Q: What does r2SCAN+rVV10 give for an atomically thin sheet of Mn2S6Sn in C2/m (1 layer)?
A: The avg. NN distance rNN is 2.369 Å, the distance between the outermost atomic planes is 2.853 Å, the a is 3.471 Å and the b lattice parameter is 17.98 Å.

Q: What does HSE give for a (100) slab of AlAsB2P2 in C2 (10.3 Å film)?
A: The avg. NN distance rNN is 2.044 Å, the separation of the film's two opposite outermost atomic planes is 8.814 Å and the shortest nearest-neighbor distance is 1.913 Å.

Task: estimate the r²SCAN result for a (0001) slab of CuNi2Sn4 in R-3m (8.6 Å film).
Answer: avg. NN distance rNN 2.556 Å, separation of the film's two opposite outermost atomic planes 6.819 Å and shortest nearest-neighbor distance 2.469 Å

Q: What does HSE give for a (11-20) slab of Cl6KMgSb in P312 (10.0 Å film)?
A: The avg. NN distance rNN is 2.508 Å, the separation of the film's two opposite outermost atomic planes is 9.993 Å and the shortest nearest-neighbor distance is 2.290 Å.

Q: What does r²SCAN give for a (001) slab of AgSr8 in I4/mmm (6.6 Å film)?
A: The avg. NN distance rNN is 3.740 Å, the separation of the film's two opposite outermost atomic planes is 5.349 Å and the shortest nearest-neighbor distance is 2.782 Å.

Task: estimate the HSE result for a (11-20) slab of BeCs4P2 in R-3m (6.0 Å film).
Answer: avg. NN distance rNN 2.763 Å, separation of the film's two opposite outermost atomic planes 4.118 Å and shortest nearest-neighbor distance 1.989 Å

Task: estimate the HSE result for a (110) slab of Ni2O7P2 in C2/m (5.0 Å film) (remark: not the ground state).
Answer: avg. NN distance rNN 1.616 Å, separation of the film's two opposite outermost atomic planes 3.906 Å and shortest nearest-neighbor distance 1.513 Å

Task: estimate the r²SCAN result for the (10-10) surface of MoPt5 in P-62m (8.3 Å film).
Answer: avg. NN distance rNN 2.686 Å, separation of the film's two opposite outermost atomic planes 6.762 Å and shortest nearest-neighbor distance 2.652 Å

Q: What does HSE give for a (100) slab of Ge3O8Zn2 in C2/m (9.6 Å film)?
A: The avg. NN distance rNN is 1.875 Å, the separation of the film's two opposite outermost atomic planes is 7.667 Å and the shortest nearest-neighbor distance is 1.849 Å.

Task: estimate the r²SCAN result for the (11-20) surface of Hf2CSn in R3m (8.2 Å film).
Answer: avg. NN distance rNN 2.376 Å, separation of the film's two opposite outermost atomic planes 6.732 Å and shortest nearest-neighbor distance 2.112 Å

Task: estimate the r²SCAN result for a (010) slab of Co2NiPt6 in Fmmm (16.8 Å film).
Answer: avg. NN distance rNN 2.597 Å, separation of the film's two opposite outermost atomic planes 14.90 Å and shortest nearest-neighbor distance 2.580 Å

Task: estimate the r²SCAN result for a (10-11) slab of Mo3Nb2 in R-3m (11.2 Å film).
Answer: avg. NN distance rNN 2.680 Å, separation of the film's two opposite outermost atomic planes 10.28 Å and shortest nearest-neighbor distance 2.644 Å

Q: What does GGA-PBEsol give for a (010) slab of Co4Ir3 in P-1 (10.4 Å film)?
A: The avg. NN distance rNN is 2.469 Å, the separation of the film's two opposite outermost atomic planes is 9.351 Å and the shortest nearest-neighbor distance is 2.389 Å.

Task: estimate the r²SCAN result for a (110) slab of AgHfPd2 in P4/mmm (4.8 Å film).
Answer: avg. NN distance rNN 2.658 Å, separation of the film's two opposite outermost atomic planes 2.736 Å and shortest nearest-neighbor distance 2.607 Å

Task: estimate the r²SCAN result for a (0001) slab of TiW3 in R-3m (4.6 Å film).
Answer: avg. NN distance rNN 2.504 Å, separation of the film's two opposite outermost atomic planes 3.602 Å and shortest nearest-neighbor distance 2.415 Å

Q: What does r²SCAN give for a (100) slab of IrLa3Pt in C2/m (14.2 Å film)?
A: The avg. NN distance rNN is 2.844 Å, the separation of the film's two opposite outermost atomic planes is 13.28 Å and the shortest nearest-neighbor distance is 2.792 Å.

Q: What does GGA-PBEsol give for a (100) slab of InPt2U2 in P4/mbm (11.5 Å film) (remark: not the ground state)?
A: The avg. NN distance rNN is 2.820 Å, the separation of the film's two opposite outermost atomic planes is 9.939 Å and the shortest nearest-neighbor distance is 2.772 Å.

Task: estimate the HSE result for the (100) surface of In5GaP6 in C2 (18.5 Å film).
Answer: avg. NN distance rNN 2.475 Å, separation of the film's two opposite outermost atomic planes 17.00 Å and shortest nearest-neighbor distance 2.376 Å

Task: estimate the r²SCAN result for a (11-20) slab of Ga2Ir2MgSc in P-3m1 (4.3 Å film).
Answer: avg. NN distance rNN 2.565 Å, separation of the film's two opposite outermost atomic planes 2.976 Å and shortest nearest-neighbor distance 2.520 Å

Q: What does r²SCAN give for the (010) surface of Hf2TiN in Immm (8.1 Å film)?
A: The avg. NN distance rNN is 2.140 Å, the separation of the film's two opposite outermost atomic planes is 6.550 Å and the shortest nearest-neighbor distance is 1.984 Å.

Q: What does r²SCAN give for the (001) surface of Cr2Rh3Pt4 in C2/m (7.6 Å film) (remark: not the ground state; doubtful)?
A: The avg. NN distance rNN is 2.632 Å, the separation of the film's two opposite outermost atomic planes is 6.615 Å and the shortest nearest-neighbor distance is 2.601 Å.

Task: estimate the r²SCAN result for a (110) slab of HfNbPdTi in P4mm (9.2 Å film).
Answer: avg. NN distance rNN 2.705 Å, separation of the film's two opposite outermost atomic planes 7.045 Å and shortest nearest-neighbor distance 2.664 Å

Q: What does GGA-PBEsol give for the (001) surface of CrRh2 in I41/amd (11.3 Å film)?
A: The avg. NN distance rNN is 2.598 Å, the separation of the film's two opposite outermost atomic planes is 9.413 Å and the shortest nearest-neighbor distance is 2.583 Å.

Q: What does r²SCAN give for a (010) slab of GaNiY in Pnma (4.2 Å film)?
A: The avg. NN distance rNN is 2.455 Å, the separation of the film's two opposite outermost atomic planes is 2.360 Å and the shortest nearest-neighbor distance is 2.325 Å.

Task: estimate the r²SCAN result for a (0001) slab of AsSe3Ti3 in P6_3/m (8.8 Å film).
Answer: avg. NN distance rNN 2.481 Å, separation of the film's two opposite outermost atomic planes 8.004 Å and shortest nearest-neighbor distance 2.427 Å

Task: estimate the r²SCAN result for a (010) slab of Pb3S2Se in P2_1/m (4.2 Å film).
Answer: avg. NN distance rNN 2.730 Å, separation of the film's two opposite outermost atomic planes 2.189 Å and shortest nearest-neighbor distance 2.707 Å

Q: What does HSE give for a (100) slab of CsNbTe4Tl2 in I-42m (16.4 Å film)?
A: The avg. NN distance rNN is 2.926 Å, the separation of the film's two opposite outermost atomic planes is 15.74 Å and the shortest nearest-neighbor distance is 2.577 Å.

Q: What does HSE give for a (110) slab of pyrite-type N2Si (9.4 Å film)?
A: The avg. NN distance rNN is 1.583 Å, the separation of the film's two opposite outermost atomic planes is 9.360 Å and the shortest nearest-neighbor distance is 1.438 Å.

Q: What does GGA-PBEsol give for a (100)-oriented film of BaNiO2 (about 14 Å thick, with Se for the outermost O)?
A: The avg. NN distance rNN is 2.114 Å, the distance between the outermost atomic planes is 14.91 Å and the distance from a substituted site to the nearest host atom in the film is 2.266 Å.

Q: What does r²SCAN give for a (100) slab of Sc5SnTe5 in C2/m (18.4 Å film)?
A: The avg. NN distance rNN is 2.874 Å, the separation of the film's two opposite outermost atomic planes is 17.03 Å and the shortest nearest-neighbor distance is 2.770 Å.

Q: What does r²SCAN give for a (110) slab of Br3CsPd in C2/c (12.7 Å film)?
A: The avg. NN distance rNN is 2.697 Å, the separation of the film's two opposite outermost atomic planes is 11.04 Å and the shortest nearest-neighbor distance is 2.446 Å.

Task: estimate the GGA-PBEsol result for a (110)-oriented film of MgPt2Ta (about 12 Å thick, with Zn for the outermost Mg).
Answer: avg. NN distance rNN 2.744 Å, distance between the outermost atomic planes 10.27 Å and distance from a substituted site to the nearest host atom in the film 2.828 Å